Relaxed structures from a DFT study of the etch step (*NH)(*O)SiF2 + HF(g) → (*O)SiF3···*NH2 (HF adding across the Si-N back bond, with a neighbouring group of the surface as the proton's relay; once the site has reacted with 1 HF) on amorphous Si2N2O with 1.7 NH2, 3.4 OH and 3.4 NH per nm²

They can include metastable forms, forms that only their symmetry keeps from distorting, and reference structures, such as a clean host or a free molecule. Many lattices were held, and may come from another functional. Learned potentials proposed many of the starting structures, and made any amorphous part.

A slab (3 F, 25 H, 38 N, 17 O and 35 Si atoms), relaxed in r2SCAN+rVV10 with the first 43 atoms held:
118
Lattice="10.922 0 0 0.0679 10.7905 0 0 0 25" pbc="T T F"
H 0.708 9.594 6
H 10.115 7.177 6.79
N 0.896 10.101 6.853
H 7.609 5.787 6.981
H 4.85 7.588 7.139
H 3.106 3.447 7.18
H 0.412 4.178 7.151
H 6.426 8.573 7.28
H 3.903 5.499 7.486
H 7.761 3.693 7.649
O 9.733 1.228 7.785
H 4.053 0.94 7.923
N 7.094 8.241 7.956
Si 10.594 10.637 7.956
N 2.712 3.195 8.079
Si 4.576 6.609 8.206
Si 7.427 6.565 8.23
Si 10.137 7.73 8.165
N 9.49 9.339 8.226
N 7.232 0.273 8.261
Si 1.631 9.395 8.302
H 3.095 9.39 8.338
N 7.762 3.069 8.437
Si 1.142 3.917 8.402
H 6.286 0.528 8.525
Si 8.35 1.501 8.583
N 0.922 7.84 8.628
Si 3.59 1.934 8.909
Si 7.85 9.495 8.861
N 6.018 6.035 9.082
N 8.939 6.819 9.06
N 0.775 10.541 9.269
N 3.588 7.161 9.469
O 0.424 2.97 9.571
N 1.164 5.246 9.554
Si 1.85 6.815 9.665
O 4.874 2.335 9.835
O 2.588 1.441 10.069
Si 8.107 3.356 10.133
N 8.503 1.684 10.305
N 9.365 4.446 10.44
Si 9.002 6.091 10.548
Si 0.161 4.258 10.594
Si 1.467 0.427 10.611
N 7.654 9.666 10.608
Si 6.16 5.464 10.722
N 6.69 3.831 10.953
Si 3.835 7.164 11.189
Si 7.774 0.541 11.26
Si 5.573 2.567 11.281
O 10.333 6.603 11.3
N 2.103 7.235 11.35
O 2.449 10.009 11.271
N 7.509 6.327 11.367
O 4.791 5.874 11.492
N 0.457 1.022 11.903
N 6.277 1.121 11.972
Si 1.805 8.754 12.076
N 0.14 9.087 12.101
O 4.402 8.348 12.154
O 4.572 3.359 12.256
N 0.392 4.015 12.347
Si 7.959 9.217 12.312
N 8.808 10.728 12.534
Si 10.416 7.622 12.576
Si 10.474 10.599 12.7
Si 0.828 2.413 12.877
Si 7.955 6.44 13.014
N 8.814 7.92 12.969
Si 5.904 0.183 13.436
N 2.44 2.304 13.37
N 6.617 9.341 13.388
Si 3.731 3.376 13.605
Si 10.634 5.059 13.703
N 8.898 5.165 13.702
N 0.342 6.691 13.723
N 2.326 8.611 13.721
Si 3.984 8.987 13.654
N 4.279 10.703 13.694
O 3.413 4.884 14.133
O 10.912 2.111 14.264
N 6.832 6.49 14.28
O 10.704 10.444 14.331
Si 3.245 1.146 14.408
O 6.601 0.956 14.721
Si 6.458 8.135 14.706
N 4.405 2.396 14.841
O 6.746 3.707 14.761
Si 1.397 7.596 14.779
Si 7.633 5.064 14.96
N 4.8 8.315 14.984
Si 0.343 0.849 15.239
N 0.098 4.487 15.307
Si 6.036 2.361 15.35
H 0.991 4.018 15.424
N 2.027 0.634 15.491
H 10.773 8.99 15.516
H 10.337 3.788 15.585
Si 3.325 5.309 15.693
H 4.276 7.796 15.675
N 2.365 6.668 15.858
O 0.548 8.435 15.889
O 7.431 8.506 15.967
H 2.3 10.658 16.126
H 7.479 9.446 16.167
F 4.779 5.497 16.297
F 2.725 4.132 16.576
N 8.129 5.122 16.557
H 0.041 5.391 16.567
H 9.581 0.982 16.699
O 10.542 0.978 16.68
H 1.887 6.696 16.763
H 8.77 5.809 16.932
N 6.375 2.301 17.023
H 8.015 4.325 17.164
F 10.945 5.871 17.437
H 6.16 1.442 17.511
H 6.043 3.08 17.579

A slab (3 F, 25 H, 38 N, 17 O and 35 Si atoms), relaxed in r2SCAN+rVV10 with the first 43 atoms held:
118
Lattice="10.922 0 0 0.0679 10.7905 0 0 0 25" pbc="T T F"
H 0.708 9.594 6
H 10.115 7.177 6.79
N 0.896 10.101 6.853
H 7.609 5.787 6.981
H 4.85 7.588 7.139
H 3.106 3.447 7.18
H 0.412 4.178 7.151
H 6.426 8.573 7.28
H 3.903 5.499 7.486
H 7.761 3.693 7.649
O 9.733 1.228 7.785
H 4.053 0.94 7.923
N 7.094 8.241 7.956
Si 10.594 10.637 7.956
N 2.712 3.195 8.079
Si 4.576 6.609 8.206
Si 7.427 6.565 8.23
Si 10.137 7.73 8.165
N 9.49 9.339 8.226
N 7.232 0.273 8.261
Si 1.631 9.395 8.302
H 3.095 9.39 8.338
N 7.762 3.069 8.437
Si 1.142 3.917 8.402
H 6.286 0.528 8.525
Si 8.35 1.501 8.583
N 0.922 7.84 8.628
Si 3.59 1.934 8.909
Si 7.85 9.495 8.861
N 6.018 6.035 9.082
N 8.939 6.819 9.06
N 0.775 10.541 9.269
N 3.588 7.161 9.469
O 0.424 2.97 9.571
N 1.164 5.246 9.554
Si 1.85 6.815 9.665
O 4.874 2.335 9.835
O 2.588 1.441 10.069
Si 8.107 3.356 10.133
N 8.503 1.684 10.305
N 9.365 4.446 10.44
Si 9.002 6.091 10.548
Si 0.161 4.258 10.594
Si 1.474 0.421 10.613
N 7.661 9.667 10.606
Si 6.159 5.459 10.717
N 6.688 3.83 10.951
Si 3.835 7.154 11.189
Si 7.772 0.547 11.265
Si 5.558 2.576 11.303
N 7.506 6.339 11.346
O 10.335 6.628 11.27
O 2.453 9.997 11.27
N 2.102 7.228 11.351
O 4.788 5.865 11.486
N 0.492 1.021 11.929
N 6.27 1.113 11.97
Si 1.814 8.744 12.079
N 0.15 9.093 12.127
O 4.398 8.332 12.161
O 4.598 3.38 12.317
N 0.406 4.006 12.342
Si 7.961 9.212 12.299
N 8.819 10.723 12.532
Si 10.405 7.625 12.557
Si 10.484 10.609 12.715
Si 0.885 2.421 12.887
Si 7.949 6.433 12.988
N 8.809 7.917 12.975
Si 5.908 0.159 13.435
N 2.484 2.355 13.409
N 6.618 9.307 13.368
N 8.901 5.159 13.642
Si 3.792 3.428 13.711
Si 10.629 5.027 13.674
N 0.317 6.673 13.682
N 2.337 8.575 13.733
Si 3.994 8.969 13.662
N 4.277 10.681 13.68
N 6.81 6.44 14.236
O 0.027 2.13 14.273
Si 3.285 1.153 14.405
O 3.551 4.9 14.357
O 10.716 10.461 14.358
O 6.914 3.555 14.637
O 6.636 0.892 14.706
Si 1.378 7.54 14.719
Si 6.461 8.102 14.683
N 4.467 2.345 14.857
Si 7.63 4.992 14.874
N 4.813 8.29 14.98
Si 0.377 0.876 15.253
Si 6.107 2.309 15.338
N 0.159 4.564 15.289
H 0.09 9.141 15.423
N 2.056 0.639 15.486
H 0.44 3.612 15.464
H 1.315 5.562 15.699
N 2.086 6.346 15.812
H 4.365 7.877 15.786
O 0.556 8.396 15.846
H 8.291 8.669 15.83
H 10.291 4.768 15.913
Si 3.647 5.292 15.997
O 7.362 8.483 15.999
F 5.149 4.639 16.199
H 2.348 10.715 16.17
N 8.203 5.122 16.471
O 10.581 0.99 16.697
H 9.621 1.066 16.71
H 1.93 6.735 16.743
F 2.861 4.228 16.903
H 8.134 6.032 16.911
N 6.491 2.239 17.002
F 4.164 6.522 16.968
H 7.899 4.394 17.108
H 6.5 1.312 17.407
H 5.976 2.868 17.604

A slab (3 F, 25 H, 38 N, 17 O and 35 Si atoms), relaxed in r2SCAN+rVV10 with the first 43 atoms held:
118
Lattice="10.922 0 0 0.0679 10.7905 0 0 0 25" pbc="T T F"
H 0.708 9.594 6
H 10.115 7.177 6.79
N 0.896 10.101 6.853
H 7.609 5.787 6.981
H 4.85 7.588 7.139
H 3.106 3.447 7.18
H 0.412 4.178 7.151
H 6.426 8.573 7.28
H 3.903 5.499 7.486
H 7.761 3.693 7.649
O 9.733 1.228 7.785
H 4.053 0.94 7.923
N 7.094 8.241 7.956
Si 10.594 10.637 7.956
N 2.712 3.195 8.079
Si 4.576 6.609 8.206
Si 7.427 6.565 8.23
Si 10.137 7.73 8.165
N 9.49 9.339 8.226
N 7.232 0.273 8.261
Si 1.631 9.395 8.302
H 3.095 9.39 8.338
N 7.762 3.069 8.437
Si 1.142 3.917 8.402
H 6.286 0.528 8.525
Si 8.35 1.501 8.583
N 0.922 7.84 8.628
Si 3.59 1.934 8.909
Si 7.85 9.495 8.861
N 6.018 6.035 9.082
N 8.939 6.819 9.06
N 0.775 10.541 9.269
N 3.588 7.161 9.469
O 0.424 2.97 9.571
N 1.164 5.246 9.554
Si 1.85 6.815 9.665
O 4.874 2.335 9.835
O 2.588 1.441 10.069
Si 8.107 3.356 10.133
N 8.503 1.684 10.305
N 9.365 4.446 10.44
Si 9.002 6.091 10.548
Si 0.161 4.258 10.594
Si 1.473 0.422 10.613
N 7.658 9.672 10.607
Si 6.158 5.458 10.716
N 6.687 3.829 10.951
Si 3.835 7.154 11.187
Si 7.774 0.549 11.267
Si 5.558 2.577 11.303
N 7.505 6.333 11.347
O 10.339 6.619 11.271
O 2.454 9.998 11.267
N 2.102 7.228 11.351
O 4.789 5.867 11.487
N 0.492 1.023 11.928
N 6.275 1.121 11.982
Si 1.809 8.746 12.072
N 0.146 9.094 12.11
O 4.399 8.336 12.155
O 4.596 3.382 12.313
N 0.409 4.008 12.342
Si 7.962 9.215 12.301
N 8.818 10.726 12.536
Si 10.403 7.629 12.551
Si 10.484 10.607 12.714
Si 0.883 2.422 12.889
Si 7.953 6.432 12.988
N 8.807 7.914 12.956
Si 5.907 0.159 13.437
N 2.484 2.361 13.414
N 6.618 9.31 13.37
N 8.908 5.16 13.643
Si 3.793 3.432 13.708
Si 10.637 5.035 13.672
N 0.315 6.686 13.685
N 2.332 8.584 13.726
Si 3.988 8.975 13.651
N 4.276 10.686 13.675
N 6.816 6.434 14.243
O 0.03 2.124 14.278
O 3.559 4.905 14.35
O 10.724 10.449 14.349
Si 3.285 1.156 14.403
O 6.626 0.87 14.738
O 6.936 3.546 14.66
Si 1.378 7.552 14.721
Si 6.46 8.089 14.671
N 4.474 2.346 14.851
Si 7.648 4.991 14.882
N 4.81 8.291 14.964
Si 0.38 0.859 15.247
Si 6.107 2.308 15.346
N 0.18 4.567 15.281
H 0.464 3.614 15.448
N 2.061 0.63 15.483
H 10.915 9.059 15.514
H 1.332 5.565 15.685
N 2.102 6.352 15.801
H 4.365 7.886 15.776
H 10.315 4.764 15.911
O 0.587 8.387 15.884
O 7.441 8.413 15.946
Si 3.658 5.308 15.987
H 7.523 9.351 16.148
H 2.347 10.664 16.124
F 5.166 4.662 16.181
N 8.237 5.138 16.47
O 10.582 0.98 16.691
H 9.632 1.134 16.696
H 1.939 6.736 16.733
F 2.884 4.237 16.898
H 8.248 6.07 16.867
N 6.472 2.253 17.018
F 4.173 6.534 16.968
H 7.905 4.458 17.143
H 6.394 1.347 17.46
H 5.99 2.939 17.585

A slab (3 F, 25 H, 38 N, 17 O and 35 Si atoms), relaxed in r2SCAN+rVV10 with the first 43 atoms held:
118
Lattice="10.922 0 0 0.0679 10.7905 0 0 0 25" pbc="T T F"
H 0.708 9.594 6
H 10.115 7.177 6.79
N 0.896 10.101 6.853
H 7.609 5.787 6.981
H 4.85 7.588 7.139
H 3.106 3.447 7.18
H 0.412 4.178 7.151
H 6.426 8.573 7.28
H 3.903 5.499 7.486
H 7.761 3.693 7.649
O 9.733 1.228 7.785
H 4.053 0.94 7.923
N 7.094 8.241 7.956
Si 10.594 10.637 7.956
N 2.712 3.195 8.079
Si 4.576 6.609 8.206
Si 7.427 6.565 8.23
Si 10.137 7.73 8.165
N 9.49 9.339 8.226
N 7.232 0.273 8.261
Si 1.631 9.395 8.302
H 3.095 9.39 8.338
N 7.762 3.069 8.437
Si 1.142 3.917 8.402
H 6.286 0.528 8.525
Si 8.35 1.501 8.583
N 0.922 7.84 8.628
Si 3.59 1.934 8.909
Si 7.85 9.495 8.861
N 6.018 6.035 9.082
N 8.939 6.819 9.06
N 0.775 10.541 9.269
N 3.588 7.161 9.469
O 0.424 2.97 9.571
N 1.164 5.246 9.554
Si 1.85 6.815 9.665
O 4.874 2.335 9.835
O 2.588 1.441 10.069
Si 8.107 3.356 10.133
N 8.503 1.684 10.305
N 9.365 4.446 10.44
Si 9.002 6.091 10.548
Si 0.161 4.258 10.594
Si 1.474 0.421 10.613
N 7.661 9.667 10.606
Si 6.159 5.459 10.717
N 6.688 3.83 10.951
Si 3.835 7.154 11.189
Si 7.772 0.547 11.264
Si 5.558 2.576 11.304
N 7.506 6.339 11.347
O 10.335 6.628 11.269
O 2.454 9.997 11.27
N 2.102 7.228 11.351
O 4.789 5.865 11.486
N 0.491 1.022 11.928
N 6.27 1.113 11.969
Si 1.815 8.745 12.079
N 0.151 9.093 12.126
O 4.397 8.332 12.163
O 4.597 3.38 12.316
N 0.406 4.006 12.341
Si 7.961 9.213 12.3
N 8.818 10.723 12.532
Si 10.405 7.625 12.556
Si 10.484 10.609 12.714
Si 0.884 2.421 12.886
Si 7.95 6.433 12.988
N 8.81 7.917 12.976
Si 5.908 0.158 13.434
N 2.484 2.353 13.407
N 6.617 9.306 13.367
N 8.902 5.158 13.642
Si 3.79 3.429 13.709
Si 10.629 5.026 13.673
N 0.318 6.672 13.68
N 2.336 8.575 13.734
Si 3.994 8.969 13.664
N 4.277 10.681 13.68
N 6.812 6.441 14.238
O 0.027 2.131 14.273
Si 3.285 1.154 14.405
O 3.544 4.9 14.355
O 10.718 10.462 14.356
O 6.91 3.555 14.626
O 6.635 0.893 14.705
Si 1.376 7.54 14.718
Si 6.461 8.102 14.684
N 4.466 2.346 14.857
Si 7.629 4.99 14.872
N 4.814 8.291 14.982
Si 0.377 0.876 15.253
Si 6.106 2.311 15.334
N 0.159 4.565 15.289
H 0.087 9.142 15.421
N 2.056 0.642 15.487
H 0.441 3.614 15.465
H 1.311 5.562 15.699
N 2.084 6.346 15.812
H 4.367 7.877 15.788
O 0.549 8.394 15.844
H 8.304 8.594 15.846
H 10.291 4.769 15.913
Si 3.645 5.295 15.994
O 7.361 8.483 16.002
F 5.15 4.647 16.19
H 2.349 10.721 16.176
N 8.199 5.107 16.471
O 10.58 0.989 16.696
H 9.619 1.052 16.708
H 1.929 6.736 16.743
F 2.865 4.229 16.903
H 8.106 6.005 16.93
N 6.494 2.248 16.998
F 4.16 6.524 16.969
H 7.906 4.359 17.091
H 6.51 1.322 17.405
H 5.974 2.875 17.598

A slab (3 F, 25 H, 38 N, 17 O and 35 Si atoms), relaxed in r2SCAN+rVV10 with the first 43 atoms held:
118
Lattice="10.922 0 0 0.0679 10.7905 0 0 0 25" pbc="T T F"
H 0.708 9.594 6
H 10.115 7.177 6.79
N 0.896 10.101 6.853
H 7.608 5.787 6.981
H 4.85 7.588 7.139
H 3.106 3.447 7.18
H 0.412 4.178 7.15
H 6.426 8.573 7.28
H 3.903 5.499 7.486
H 7.761 3.693 7.649
O 9.733 1.228 7.785
H 4.053 0.94 7.923
N 7.094 8.241 7.956
Si 10.594 10.637 7.956
N 2.712 3.195 8.079
Si 4.576 6.609 8.206
Si 7.427 6.565 8.23
Si 10.137 7.73 8.165
N 9.49 9.339 8.226
N 7.232 0.273 8.261
Si 1.631 9.395 8.302
H 3.095 9.39 8.338
N 7.762 3.068 8.436
Si 1.142 3.917 8.402
H 6.286 0.528 8.525
Si 8.35 1.5 8.583
N 0.922 7.84 8.628
Si 3.59 1.934 8.909
Si 7.85 9.495 8.861
N 6.018 6.035 9.082
N 8.939 6.819 9.06
N 0.775 10.541 9.269
N 3.588 7.161 9.469
O 0.424 2.97 9.571
N 1.164 5.246 9.554
Si 1.85 6.815 9.665
O 4.874 2.335 9.835
O 2.588 1.441 10.069
Si 8.107 3.356 10.133
N 8.503 1.684 10.304
N 9.365 4.446 10.44
Si 9.002 6.091 10.548
Si 0.161 4.258 10.594
Si 1.473 0.422 10.613
N 7.658 9.672 10.607
Si 6.159 5.459 10.716
N 6.688 3.829 10.951
Si 3.834 7.154 11.187
Si 7.773 0.549 11.267
Si 5.558 2.578 11.304
N 7.505 6.333 11.348
O 10.339 6.62 11.272
O 2.453 9.997 11.267
N 2.102 7.228 11.351
O 4.789 5.866 11.487
N 0.492 1.023 11.929
N 6.276 1.121 11.982
Si 1.809 8.746 12.072
N 0.146 9.094 12.111
O 4.399 8.336 12.154
O 4.597 3.382 12.315
N 0.409 4.008 12.342
Si 7.962 9.215 12.3
N 8.818 10.726 12.535
Si 10.402 7.629 12.552
Si 10.484 10.608 12.714
Si 0.884 2.422 12.889
Si 7.953 6.432 12.989
N 8.807 7.915 12.957
Si 5.906 0.159 13.437
N 2.484 2.361 13.414
N 6.618 9.311 13.369
N 8.908 5.159 13.643
Si 3.794 3.432 13.71
Si 10.636 5.034 13.673
N 0.315 6.685 13.686
N 2.332 8.583 13.726
Si 3.988 8.974 13.651
N 4.276 10.685 13.675
N 6.816 6.434 14.243
O 0.029 2.125 14.277
O 10.723 10.451 14.349
Si 3.285 1.156 14.403
O 3.562 4.904 14.354
O 6.626 0.868 14.739
O 6.938 3.545 14.663
Si 1.379 7.552 14.721
Si 6.46 8.09 14.671
N 4.474 2.345 14.851
Si 7.648 4.991 14.882
N 4.809 8.289 14.962
Si 0.379 0.861 15.247
Si 6.108 2.307 15.348
N 0.18 4.566 15.282
H 0.455 3.611 15.448
N 2.06 0.629 15.482
H 10.922 9.064 15.51
H 1.338 5.567 15.687
N 2.105 6.353 15.803
H 4.365 7.886 15.775
H 10.317 4.769 15.912
O 0.588 8.388 15.883
O 7.439 8.42 15.944
Si 3.662 5.308 15.991
H 7.545 9.359 16.126
H 2.346 10.669 16.129
F 5.169 4.661 16.186
N 8.237 5.142 16.469
O 10.583 0.984 16.692
H 9.634 1.145 16.699
H 1.942 6.738 16.734
F 2.887 4.242 16.905
H 8.254 6.077 16.86
N 6.473 2.248 17.019
F 4.177 6.535 16.97
H 7.905 4.468 17.148
H 6.389 1.342 17.461
H 5.993 2.936 17.587
